SrZn$_{2}$AsSb [P3m1], (11$\bar{2}$0) face, film 6.5 angstroms in thickness
functional: r²SCAN
remark: doubtful: it includes the strain energy of another functional's geometry
surface formation energy: 0.54 J/m2

IrSn$_{2}$ [Fm$\bar{3}$m], (111) face, film 7.3 angstroms in thickness
functional: DFT-LDA
D(E) averaged from about 0.2 eV below to about 0.2 eV above E$_{F}$: 0.532 states/eV per atom